Simulation summary

Compound & Case & Theory & Remark & Result \\
\hline
clean GaN(10-10) slab & Cl atom (bonded to Cl) of intact adsorbed Cl2, surface coverage 1.01 nm⁻² & r2SCAN ΔSCF on r2SCAN+rVV10 geometries & its lab check passed, but had no case like this; at best metastable, as a reacted form is lower; less sure, as electrons probably drifted into a level that the hole pulls down & core-level Cl 2p3/2 binding energy (from the vacuum level of the adsorbate-free surface, calibrated to one measured line) 202.46 eV \\
bare Si(111), with adatoms and rest atoms (2×2) & Cl atom (in ClMoO2; bonded to Mo) of reacted MoO2Cl2 (split into ClMoO2 (on Si) and Cl (on Si)), coverage 0.65 per nm² & PBEsol ΔSCF on r2SCAN+rVV10 geometries & its lab check passed, but had no case like this; the real surface's full reconstruction is left out; other products may be lower & core-level Cl 2p3/2 binding energy (from the vacuum level of the adsorbate-free surface, calibrated to one measured line) 203.51 eV \\
Ru(0001) with 1 ML of H in fcc sites & Cl atom (bonded to Al; one of 2 alike) of intact adsorbed AlMeCl2, surface coverage 0.99 nm⁻² & r2SCAN ΔSCF on r2SCAN+rVV10 geometries & its lab check passed, but had no case like this & core-level Cl 2p3/2 binding energy (from the Fermi level, calibrated to one measured line) 198.01 eV \\
hydroxylated wurtzite ZnO(0001) with a bridging OH density of 5.6 × 10¹⁴ cm⁻² & Cl atom (bonded to 2 Zn of the surface) of reacted Cl2 (split into Cl (on Zn) and Cl (on O and Zn)), surface coverage 0.92 nm⁻² & HSE06 ΔSCF on r2SCAN+rVV10 geometries & its lab check passed, but had no case like this; the slab has an unscreened polarization field; the slab's own field lowers the top's lines by roughly 0.2 eV against the substrate's; other products may be lower & core-level Cl 2p3/2 binding energy (from the vacuum level of the adsorbate-free surface, calibrated to one measured line) 201.39 eV \\
hydroxylated hexagonal La2O3(0001) surface at a coverage of 10.0 OH nm⁻² & Cl atom (in Cl3Ti; bonded to Ti) of the adsorbed product of the step O-H* + TiCl4 → O-TiCl3* + HCl, surface coverage 0.83 nm⁻² & HSE06 ΔSCF on r2SCAN+rVV10 geometries & its lab check passed, but had no case like this; one of several forms of this termination; the surface is metastable, as it has a lower form; the product may have lower forms; a little less sure, as it converged slowly & core-level Cl 2p3/2 binding energy (from the vacuum level of the adsorbate-free surface, calibrated to one measured line) 201.65 eV \\
fluorinated (-111) face of monoclinic-phase HfO2 carrying 18.3 fluorine atoms per square nanometer & Cl atom (bonded to Ti; one of 3 alike) of intact adsorbed TiCl4, surface coverage 0.76 nm⁻² & PBEsol ΔSCF on r2SCAN+rVV10 geometries & its lab check passed, but had no case like this; the surface is metastable, as it has a lower form; partly dissociated, with a bond stretched by over 18%; a bond of the surface opens & core-level Cl 2p3/2 binding energy (from the vacuum level of the adsorbate-free surface, calibrated to one measured line) 204.96 eV \\
bare α-Al2O3(0001) & Cl atom (bonded to Sn, and to Al of the surface) of intact adsorbed SnCl4, coverage 0.73 per nm² & r2SCAN ΔSCF on r2SCAN+rVV10 geometries & its lab check passed, but had no case like this; partly dissociated, with a bond stretched by over 18%; at best metastable, as a reacted form is lower & core-level Cl 2p3/2 binding energy (from the vacuum level of the adsorbate-free surface, calibrated to one measured line) 204.29 eV \\
In2O3(111) (bixbyite, clean surface) & Cl atom (bonded to 2 In of the surface) of reacted Cl2 (split into Cl (on O) and Cl (on In)), surface coverage 0.56 nm⁻² & r2SCAN ΔSCF on r2SCAN+rVV10 geometries & its lab check passed, but had no case like this; other products may be lower & core-level Cl 2p3/2 binding energy (from the vacuum level of the adsorbate-free surface, calibrated to one measured line) 203.53 eV \\
bare (111)-oriented iridium surface & Cl atom (in Cl3Mo; bonded to Mo) of the adsorbed product of the step MoCl4* → MoCl3* + Cl* (earlier: MoCl5 dissociates at its bond to Cl), surface coverage 0.98 nm⁻² & r2SCAN ΔSCF on r2SCAN+rVV10 geometries & its lab check passed, but had no case like this; the product may have lower forms; a charge-transfer final state, so the main line may lie higher & core-level Cl 2p3/2 binding energy (from the Fermi level, calibrated to one measured line) 197.37 eV \\
bare α-quartz SiO2(0001), closed by siloxane bridges & Cl atom (bonded to Al; one of 3 alike) of intact adsorbed AlCl3, surface coverage 0.70 nm⁻² & HSE06 ΔSCF on r2SCAN+rVV10 geometries & its lab check passed, but had no case like this & core-level Cl 2p3/2 binding energy (from the vacuum level of the adsorbate-free surface, calibrated to one measured line) 204.50 eV \\